Compound	Case	Theory	Result
[TiF(OH)4]⁻ dissolved in water	five-coordinate TBP, S = 0	ωB97M-V/SMD//B3LYP-D4 with no outer waters	q_IAO(Ti) 1.55 e; IAO charge on the F ligand -0.62 e; average intrinsic atomic orbital (IAO) charge per OH ligand -0.48 e; maximum hydrogen IAO charge 0.397 e
Ti(C4H3O6)(OH)3(H2O)²⁻ (aq)	distorted octahedral, singlet, ligand bound by 1 alcohol O and 1 carboxyl O, protonated at alcohol O; ligand, in any protonation state: L-tartrate	ωB97M-V/SMD//B3LYP-D4 with no outer waters	q_IAO(Ti) 1.45 e; intrinsic atomic orbital charge on the L-tartrate ligand -2.15 e; IAO fragment charge of coordinated H2O 0.05 e; average intrinsic atomic orbital (IAO) charge per OH ligand -0.45 e; maximum hydrogen IAO charge 0.415 e